Computed values

Calculations on TaSi3C4 (space group Pm, monoclinic) (under 3 GPa) with DFT-PBEsol yield a DOS near EF (about ±0.2 eV) of 0.307 states/eV per atom.
Calculations on CrMoN2 (space group P6_3/mmc, hexagonal) (+1.2% (0001) biaxial strain) with LDA (VWN) yield a DOS near EF (about ±0.2 eV) of 0.636 states/eV per atom.